WZ gallium arsenide, -0.75% uniaxial deformation along [11$\bar{2}$0] | DFT (LDA) | mean strain normal to the load axis: 0.180 %
SnGeSi in P3m1, #156, -2% uniaxial deformation along [11$\bar{2}$0] | DFT-r2SCAN | mean strain normal to the load axis: 0.426 %
GaB12C2 in R-3m, -2.4% uniaxial strain along [0001] | DFT-PBEsol | mean strain normal to the load axis: 0.217 %
WVN$_{2}$ in P6$_{3}$/mmc, #194, +1.2% uniaxial deformation along [11$\bar{2}$0] | DFT-PBE | mean strain normal to the load axis: -0.226 %
cupric oxide in P4$_{2}$/mmc, #131, +2.4% uniaxial deformation along [001] | DFT-PBE | mean strain normal to the load axis: -1.029 %
FeCoPtNi in Pmmm, +1.6% uniaxial strain along [001] | DFT-PBEsol (remark: doubtful) | mean strain normal to the load axis: -0.539 %
HfZrVTe$_{6}$ in P3m1, #156, +1.5% uniaxial deformation along [1$\bar{1}$00] | PBE+D3(BJ) | mean strain normal to the load axis: -0.380 %
InGa$_{3}$O$_{6}$ in R3, #146, -2.25% uniaxial deformation along [0001] | DFT-PBEsol | mean strain normal to the load axis: 0.539 %
CoNiCu in I4mm, #107, +0.5% uniaxial deformation along [110] | DFT-PBEsol | mean strain normal to the load axis: -0.186 %
GeSSe in P3m1, #156, -0.5% uniaxial deformation along [1$\bar{1}$00] | PBE+D3(BJ) | mean strain normal to the load axis: 0.198 %
CuPt-ordered InGaSb$_{2}$, -1% uniaxial deformation along [11$\bar{2}$0] | DFT-PBEsol | mean strain normal to the load axis: 0.269 %
Si$_{2}$VMo$_{2}$N$_{5}$ in R3m, #160, -0.75% uniaxial deformation along [0001] | DFT-PBEsol | mean strain normal to the load axis: 0.131 %
lutetium fluoride in P$\bar{3}$c1, #165, +2.4% uniaxial deformation along [0001] | DFT-PBEsol | mean strain normal to the load axis: -0.643 %
Li$_{2}$NbBiO$_{6}$ in R$\bar{3}$, #148, -1.5% uniaxial deformation along [0001] | DFT-PBEsol | mean strain normal to the load axis: 0.506 %
Cd$_{3}$Zn$_{2}$O$_{5}$ in R$\bar{3}$m, #166, +2% uniaxial deformation along [0001] | DFT-PBE | mean strain normal to the load axis: -0.630 %
SnSi$_{5}$C$_{6}$ in P3m1, #156, -3% uniaxial deformation along [11$\bar{2}$0] | DFT (LDA) | mean strain normal to the load axis: 0.472 %
HgSiNP in P3m1, #156, -1.5% uniaxial deformation along [11$\bar{2}$0] | DFT-PBE | mean strain normal to the load axis: 0.354 %
In2GaAl3N6 in P31m, +2.4% uniaxial strain along [0001] | DFT-PBE | mean strain normal to the load axis: -0.492 %
Sr$_{2}$TiSnO$_{6}$ in I4/m, #87, -0.75% uniaxial deformation along [001] | DFT-PBEsol | mean strain normal to the load axis: 0.229 %
MnFeCo in P3m1, #156, +2.4% uniaxial deformation along [11$\bar{2}$0] | DFT-PBEsol (remark: doubtful) | mean strain normal to the load axis: -0.466 %
ScGe2SbTe5 in P3m1, +0.5% uniaxial strain along [11-20] | rev-vdW-DF2 | mean strain normal to the load axis: -0.140 %
D022 niobium trialuminide in I4/mmm, #139, +3.6% uniaxial deformation along [001] | DFT-PBEsol | mean strain normal to the load axis: -0.423 %
MnFeCo$_{3}$Ni$_{3}$ in P4mm, #99, +4.5% uniaxial deformation along [001] | DFT-PBEsol | mean strain normal to the load axis: -1.337 %
C15 ZrZn$_{2}$, -2% uniaxial deformation along [001] | DFT-PBEsol (remark: doubtful) | mean strain normal to the load axis: 0.598 %
YScIn$_{2}$Al$_{2}$N$_{6}$ in P3m1, #156, +1% uniaxial deformation along [0001] | DFT-PBEsol | mean strain normal to the load axis: -0.191 %
HfWCSi in R3m, #160, -2% uniaxial deformation along [1$\bar{1}$00] | DFT-PBEsol | mean strain normal to the load axis: 0.711 %
In$_{6}$AlP$_{4}$As$_{3}$ in R3m, #160, +0.5% uniaxial deformation along [0001] | DFT-PBEsol | mean strain normal to the load axis: -0.116 %
InGaPSb in R3m, #160, +0.75% uniaxial deformation along [0001] | DFT-PBEsol | mean strain normal to the load axis: -0.216 %
zirconium tantalum tungsten carbide ZrTaWC3 in No. 164, -2.4% uniaxial deformation along [1-100] | DFT-PBEsol | mean strain normal to the load axis: 0.644 %
Ge$_{9}$Si in R3m, #160, +1% uniaxial deformation along [11$\bar{2}$0] | DFT (LDA) | mean strain normal to the load axis: -0.200 %
Mn$_{3}$Co$_{6}$Ga$_{2}$Ge in P$\bar{3}$m1, #164, -4.5% uniaxial deformation along [11$\bar{2}$0] | DFT-PBE | mean strain normal to the load axis: 1.552 %
CdFeOS in R3m, -1% uniaxial strain along [0001] | DFT-PBEsol | mean strain normal to the load axis: 0.504 %